We ran HSE06 band edges on the r2SCAN+rVV10 line-up on a shorted capacitor of wurtzite GaN (0001) between Hf-ended HfN(111) electrodes (8 cation planes thick, rock-salt HfN strained to fit the film, single domain) (remark: this method missed its lab check; an interface reacted; a band edge is near the Fermi level in r2SCAN+rVV10, so carriers may spill into the film; in GaN, electron barriers came out too high and hole barriers too low) and found that its electron barrier (interface that the polarization points away from) is 1.71 eV, its electron barrier (interface that the polarization points toward) is 0.46 eV, its hole barrier (interface that the polarization points away from) is 1.57 eV and its hole barrier (interface that the polarization points toward) is 2.81 eV.